Simulation summary

[rev-vdW-DF2//r²SCAN+rVV10] otherwise bare Ge(001)-(2×1), reaction SbH* → Sb* + H* (decomposition of an adsorbed fragment; the group's H moves to a surface Ge atom that is two bonds from its site) bridging the two atoms of one dimer (Ge and Ge), A = 2.56 nm² per surface cell (remark: not checked against measurements): net energy change on reaction, ΔE = 0.12 eV
[rev-vdW-DF2] the reaction Ti(CH3)Cl3* + H* → Ti(CH3)Cl2* + HCl* on Al-terminated Al3Ti(110) (remark: this method puts whole depositions too far uphill): ΔE_r (each adsorbed species calculated separately) = 1.72 eV